| compound | system | method | remark | harmonic wavenumber [cm-1] | harmonic wavenumber with D in place of H [cm-1] |
|---|---|---|---|---|---|
| amorphous SiO2 surface carrying 4.1 × 10¹⁴ OH/cm² | band of the Hf-O stretch of OH bonded to Hf (mixed with the motion of the slab's own bonds; the higher in wavenumber of 2 such; one mode per cell) at the reacting site before the step O-H* + O-Hf(OH)3* → (O)2Hf(OH)2* + H2O (earlier: HfCl4 binds at O-H and loses Cl as HCl, then H2O replaces the grafted group's Cl with OH, releasing HCl (three times)), 1.5 nm² cell | r²SCAN+rVV10 | such values missed their lab check in r2SCAN+rVV10; one small patch, and a learned potential made the glass; less sure, as it couples to atoms that were held | 709 | 689 |